{"compound": "hexagonal In₃Pd₂Y₃(112̄1)", "space_group": "#189", "method": "r²SCAN", "surface energy [J/m²]": 1.07}